Compound; Symmetry; Method; Remark; Formation energy from the elements [eV atom⁻¹]
MgSr₂BaGe₂O₈; P3̄m1; PW91; doubtful: it includes the strain energy of another functional's geometry; -2.5